First-principles data

optB88-vdW//rev-vdW-DF2 predicts that CpH adsorbed on Si-terminated tetragonal MoSi2(112) (remark: the same calculation in rev-vdW-DF2 missed its lab check) has an adsorption energy (negative if bound) of -1.85 eV and a formation energy (against CH4(g) and H2(g)) of 4.12 eV.

RPBE-D3//r2SCAN+rVV10 predicts that HNMe2 adsorbed on amorphous Si2N2O with 1.7 NH2, 3.4 OH and 3.4 NH per nm² (adsorbed as the whole molecule, 0.85 per square nanometre) (remark: not checked against measurements; one small patch, and a learned potential made the glass; the surface is metastable, as it has a lower form) has an adsorption energy (negative if bound) of -0.74 eV.

RPBE//rev-vdW-DF2 gives the cyclo[C(CCH)CHCHCHCHCH] surface species on molybdenum (110) (remark: the same calculation in rev-vdW-DF2 missed its lab check) an adsorption energy (negative if bound) of -3.50 eV and a formation energy (against CH4(g) and H2(g)) of 8.25 eV.

rev-vdW-DF2 predicts that N2H4 adsorbed on Rh(111) already carrying 7.9 NH adsorbates per square nanometre (simulation cell of 1.01 nm² in the surface plane) (remark: this method missed its lab check on clean surfaces; the layer rearranges into a higher form than its reference, and a lower one may exist) has an adsorption energy (negative if bound) of -0.54 eV and a change in adsorption energy from the clean surface (positive if weaker) of 1.03 eV.

r2SCAN+rVV10 predicts that HF adsorbed on an α-cristobalite SiO2(101) slab carrying 4.9 Cl per nm² (adsorbed as the whole molecule, 0.61 per square nanometre) (remark: not checked against measurements) has an adsorption energy (negative if bound) of -0.28 eV.

r2SCAN+rVV10//rev-vdW-DF2 gives ZnF2 adsorbed on Ru(0001) (remark: the same calculation in rev-vdW-DF2 missed its lab check) an adsorption energy (negative if bound) of -2.29 eV and a formation energy (against Zn(s), HF(g) and H2(g)) of -1.71 eV.

r2SCAN+rVV10//rev-vdW-DF2 predicts that Si3H8 adsorbed on Ni/Si-terminated NiSi(111) (remark: the same calculation in rev-vdW-DF2 missed its lab check; some starts fell apart, so it may be short-lived) has an adsorption energy (negative if bound) of -0.63 eV and a formation energy (against SiH4(g) and H2(g)) of -0.45 eV.

rev-vdW-DF2//r2SCAN+rVV10 gives atomic H adsorbed on hydroxylated anatase TiO2(001), with 4.7 terminal OH per nm² (coverage of 0.78 nm⁻²) (remark: not checked against measurements; a self-trapped state could be lower; the gap nearly closes, so it's sensitive to the cell and method; the real surface's reconstruction is left out) an adsorption energy (negative if bound) of -2.53 eV and an adsorption energy (against half a free H2 molecule) of -0.10 eV.

RPA@PBEsol//r2SCAN+rVV10 gives H2S adsorbate on hexagonal La2O3(0001) bearing 10.0 OH per nm² from hydroxylation (adsorbed as the whole molecule, 0.83 per square nanometre) (remark: not checked against measurements; one of several forms of this termination; the surface is metastable, as it has a lower form; at best metastable, as a reacted form is lower in r2SCAN+rVV10) an adsorption energy (negative if bound) of -0.31 eV.

optB88-vdW//rev-vdW-DF2 predicts that H2O adsorbed on Ir(111) precovered with 5.8 O per nm² (1.03 nm² cell) (remark: the same calculation in rev-vdW-DF2 missed its lab check on clean surfaces) has an adsorption energy (negative if bound) of -0.80 eV and a change in adsorption energy from the clean surface (positive if weaker) of -0.27 eV.

RPBE//rev-vdW-DF2 gives Al(C2H5)F2 adsorbed on Al-terminated Al3Ti(110) (remark: the same calculation in rev-vdW-DF2 missed its lab check) an adsorption energy (negative if bound) of -1.14 eV and a formation energy (against Al(s), CH4(g), HF(g) and H2(g)) of -2.08 eV.

rev-vdW-DF2//r2SCAN+rVV10 predicts that iPrOH adsorbed on β-Si3N4(0001) with 6.0 F and 6.0 NH per nm² (adsorbed as the whole molecule, 0.67 per square nanometre) (remark: not checked against measurements) has an adsorption energy (negative if bound) of -0.54 eV.

rev-vdW-DF2 gives Ta(NtBu)(NMe2)3 adsorbed on bare Cu(111) (adsorbed as the whole molecule, 0.67 per square nanometre) (remark: the same calculation in r2SCAN+rVV10 missed its lab check) an adsorption energy (negative if bound) of -1.43 eV.

optB88-vdW//rev-vdW-DF2 predicts that CO* on N/Ti-terminated TiN(100) (remark: the same calculation in rev-vdW-DF2 missed its lab check) has an adsorption energy (negative if bound) of -0.89 eV and a formation energy (against CH4(g), H2O(g) and H2(g)) of 1.74 eV.

HSE06-D3//r2SCAN+rVV10 gives SiCl4 adsorbate on a clean amorphous HfO2 substrate (adsorbed as the whole molecule, 0.84 per square nanometre) (remark: not checked against measurements; one small patch, and a learned potential made the glass; at best metastable, as a reacted form is lower in r2SCAN+rVV10) an adsorption energy (negative if bound) of -1.74 eV.

rev-vdW-DF2//r2SCAN+rVV10 predicts that NH3/monolayer MoSe2, freestanding (adsorbed as the whole molecule, 0.66 per square nanometre) (remark: not checked against measurements) has an adsorption energy (negative if bound) of -0.16 eV.